Calculated properties

Calculations on the band of the antisymmetric N-C stretch of CH3 bonded to N (mixed with the rock of CH3 bonded to N; the lower in wavenumber of 2 such; one mode per cell) at the reacting site after the step Hf(NMe2)4 → Hf(NMe2)3* + NMe2* on Ru(0001) with a (2×2) O adlayer at quarter-monolayer coverage in hcp hollows (1.0 nm² cell) with r²SCAN+rVV10 (remark: such values missed their lab check in r2SCAN+rVV10; the product may have lower forms) yield a harmonic frequency ω of 1034 1/cm. Calculations on the N–Si complex (N_O–Si_Hf) in ZrHfO₄ [Pc, No. 7] (polar orthorhombic phase, Hf and Zr in alternate (001) planes, charge -1, at a 4-fold site of O, C1 symmetry, local vibrational mode: the 3rd highest of 3) with HSE06 at r²SCAN's lattice (remark: its lab check passed, but had no case like this) yield a harmonic frequency ω of 862 1/cm. Calculations on the band of the Si-H stretch of SiH bonded to three Si (2 modes per cell) beside the reacting site before the step PH3(g) → PH2* + H* (at two bonded surface atoms (bare Si and bare Si)) on Si(110) slab with H atoms on the remaining surface sites (1.3 nm² cell) with rev-vdW-DF2 yield an intensity-weighted band centre (harmonic) of 2066 1/cm. With r²SCAN+rVV10, we obtain for the band of the C-H stretch of CH bonded to two C and Co (the higher in wavenumber of 2 such; 3 modes per cell) at the reacting site after the step CoCp(CO)2 → Co(C5H5)(CO)* + CO* on adsorbate-free Mo(110) (1.1 nm² cell) (remark: such values missed their lab check in r2SCAN+rVV10; the product may have lower forms) an intensity-weighted band centre (harmonic) of 3233 1/cm, an anharmonicity-corrected wavenumber (Morse model) of 3108 1/cm and a harmonic band position after H → D exchange of 2403 1/cm. Calculations on the band of the bend of OH bonded to Hf and Si (one mode per cell) at the reacting site after the step Hf-O-H* + SiH3(NiPr2) → Hf-O-SiH3* + HNiPr2 (earlier: HfCl4 binds at O-H and loses Cl as HCl, then H2O replaces the grafted group's Cl with OH, releasing HCl (three times)) on α-cristobalite SiO₂(101) slab bearing 4.9 single silanols (≡Si-OH) per square nanometer of surface (1.6 nm² cell) with r²SCAN+rVV10 (remark: such values missed their lab check in r2SCAN+rVV10; the product may have lower forms) yield a harmonic frequency ω of 1012 1/cm. With DFT-r2SCAN, we obtain for the Be–S complex (Be_In–S_P) in zinc blende InP (charge 0, C3v symmetry, local vibrational mode: the 4th highest of 6, in a phonon gap) (remark: its lab check passed, but had no case like this) a harmonic frequency ω of 239 1/cm. Calculations on the Na–F complex (Na_Ca–Fᵢ) in fluorite CaF₂ (charge 0, Cs symmetry, local vibrational mode: the 2nd highest of 3, mainly a stretch of Ca-F) with RPBE at r²SCAN's lattice (remark: the structure may be metastable in r2SCAN; the structure changed as it relaxed; may lie within the host's longitudinal optical band) yield a vibrational wavenumber in the harmonic approximation using a cell with 72 sites and a single k point of 463 1/cm. Calculations on the band of the rock of CH3 bonded to C (mixed with the wag of CH2 bonded to C and Zn; the 2nd highest in wavenumber of 3 such; one mode per cell) at the reacting site after the step ZnEt2 → ZnEt* + Et* on adsorbate-free Ir(111) (1.0 nm² cell) with r²SCAN+rVV10 (remark: such values missed their lab check in r2SCAN+rVV10; noisy force constants; the product may have lower forms) yield a harmonic frequency ω of 1135 1/cm and a harmonic band position after H → D exchange of 938 1/cm.